Calculated properties

AlH2(CH3CH(CH3)O) adsorbed on Al-terminated γ-TiAl(110) by detailed balance with unit sticking on optB88-vdW//rev-vdW-DF2 (remark: the same calculation in rev-vdW-DF2 missed its lab check on binding energies; some starts fell apart, so it may be short-lived) -> log10(k<sub>d</sub>/s⁻¹) for desorption at 200 °C -6.3, log10(k<sub>d</sub>/s⁻¹) for desorption at 300 °C -2.0, log10(k<sub>d</sub>/s⁻¹) for desorption at 400 °C 0.9
HfO<sub>2</sub> in the polar orthorhombic Pca2_1 structure with Zr replacing 25% of the cations, the dopants filling adjacent (001) cation planes of the polar phase in turn, stress-free, Hf24Zr8O64 cell by DFT (r2SCAN) -> theoretical bandgap (counting any defect levels) 4.59 eV
ordered Hf<sub>0.5</sub>Zr<sub>0.5</sub>O<sub>2</sub> in #7, W<sub>Hf</sub>–V<sub>Zr</sub> complex, an ordered alloy, in its lowest form at each charge by DFT (r2SCAN) (remark: the supercell may bias an open shell's anisotropy; not checked against measurements) -> minimum principal component of the elastic dipole tensor, charge state -3, Fermi level at the valence band maximum (positive for expansion) 0.2 eV, intermediate principal double-force moment of the defect (elastic dipole, positive = expansive), charge -3, Fermi level at the top of the valence band 9.7 eV, largest eigenvalue of the defect force-dipole tensor at charge -3, with the Fermi level at the valence band edge (positive when the defect expands the lattice) 12.3 eV
β-Si<sub>3</sub>N<sub>4</sub>, Ir<sub>i</sub>, net spin 0 μB at charge -1 and 1 μB at charge -2 by DD-r2SCAN (remark: one charge is never the lowest (negative U); the carrier changes its orbital on the way; such barriers missed their lab check, and real ones can be far lower) -> Marcus barrier for conduction-band electron capture by the -1 charge state 0.01 eV, Marcus barrier for valence-band hole capture by the -2 charge state 2.49 eV